crystal  space group  system  functional  volume [Å³/atom]
Ta2BaK2O7  No. 139  at 16 GPa  r²SCAN  13.2